crystal; case; functional; remark; result
bare Ru(0001); ordered monolayer of the sulfonic acid C10H5F17O3S (R-SO3H → RSO3* + ½ H2, R = 1H,1H,2H,2H-perfluorodecyl); optB88-vdW on rev-vdW-DF2 geometries; this kind of calculation missed its lab check; packing density with the lowest energy per molecule among 2.27, 2.65 and 3.17 3.17 molecules/nm²
bare Nb(110); ordered monolayer of the carboxylic acid C9H18O2 (R-COOH → RCOO* + ½ H2, R = octyl); rev-vdW-DF2; "this kind of calculation missed its lab check; at one density or more, a carboxylate has bent over, and binds through its carbon too"; packing density with the lowest energy per molecule among 3.72, 4.34 and 5.21 3.72 molecules/nm²
bare Al(111); ordered monolayer of the phosphonic acid C6H7O3P (R-PO(OH)2 → RPO3* + H2, R = phenyl); optB88-vdW on rev-vdW-DF2 geometries; "this kind of calculation missed its lab check; at one density or more, the molecules pull a cation off the surface, and may etch it"; packing density with the lowest energy per molecule among 3.63, 4.15 and 4.84 4.84 molecules/nm²
unpassivated (010) face of β-Ga2O3; ordered monolayer of the thiol C12H26S (R-SH → RS* + H*, R = dodecyl, H* on a surface anion); BEEF-vdW on rev-vdW-DF2 geometries; "this kind of calculation missed its lab check; at one density or more, includes a rearrangement of the surface"; packing density with the lowest energy per molecule among 1.46, 2.91 and 4.37 1.46 molecules/nm²
bare Ta(110) surface; ordered monolayer of the sulfonic acid C10H5F17O3S (R-SO3H → RSO3* + ½ H2, R = 1H,1H,2H,2H-perfluorodecyl); BEEF-vdW on rev-vdW-DF2 geometries; this kind of calculation missed its lab check; packing density with the lowest energy per molecule among 2.61, 3.26 and 3.72 3.26 molecules/nm²
(001) face of bare monoclinic HfO2; ordered monolayer of the phosphonic acid C11H26NO3P (R-PO(OH)2 → RPO3H* + H*, R = 11-aminoundecyl, H* on a surface anion); BEEF-vdW on rev-vdW-DF2 geometries; "this kind of calculation missed its lab check; at one density or more, protons moved, so the layer isn't quite the equation's product; at one density or more, includes a rearrangement of the surface"; surface density that minimises the energy per molecule, of the two values 2.53 and 3.79 2.53 molecules/nm²
bare anatase TiO2(101); ordered monolayer of the thiol C6H5F9S (R-SH → RS* + H*, R = 1H,1H,2H,2H-perfluorohexyl, H* on a surface anion); optB88-vdW on rev-vdW-DF2 geometries; "this kind of calculation missed its lab check; at one density or more, protons moved, so the layer isn't quite the equation's product"; packing density with the lowest energy per molecule among 2.07, 2.58 and 3.45 2.58 molecules/nm²
bare tetragonal SrTiO3(001), SrO-ended; ordered monolayer of the alcohol C18H38O (R-OH → RO* + H*, R = octadecyl, H* on a surface anion); r2SCAN+rVV10 on rev-vdW-DF2 geometries; this kind of calculation missed its lab check; surface density that minimises the energy per molecule, of the two values 3.3 and 4.95 3.30 molecules/nm²
bare Cu(100) surface; ordered monolayer of the phosphonic acid C11H23O3P (R-PO(OH)2 → RPO3H* + ½ H2, R = undec-10-enyl); rev-vdW-DF2; "this kind of calculation missed its lab check; at one density or more, a proton has passed between the heads, so the equation gives their average form"; packing density with the lowest energy per molecule among 3.94, 4.51 and 5.26 4.51 molecules/nm²
(0001) surface of β-Si3N4 with OH and NH coverages of 6.0 and 6.0 nm⁻²; ordered monolayer of the silanetriol C7H10O3Si (O-H* + R-Si(OH)3 → O-Si(OH)2R* + H2O, R = benzyl); BEEF-vdW on rev-vdW-DF2 geometries; "this kind of calculation missed its lab check; the silanes aren't cross-linked"; surface density that minimises the energy per molecule, of the two values 2 and 4 2.00 molecules/nm²
bare Ir(111); ordered monolayer of the phosphonic acid C11H26NO3P (R-PO(OH)2 → RPO3H* + ½ H2, R = 11-aminoundecyl); optB88-vdW on rev-vdW-DF2 geometries; this kind of calculation missed its lab check; packing density with the lowest energy per molecule among 3.93, 4.49 and 5.24 3.93 molecules/nm²
bare β-Mo2N(001); ordered monolayer of the carboxylic acid C9H18O2 (R-COOH → RCOO* + ½ H2, R = octyl); r2SCAN+rVV10 on rev-vdW-DF2 geometries; "this kind of calculation missed its lab check; r2SCAN+rVV10's magnetism here may be an artefact"; surface density that minimises the energy per molecule, of the two values 3.69 and 5.54 5.54 molecules/nm²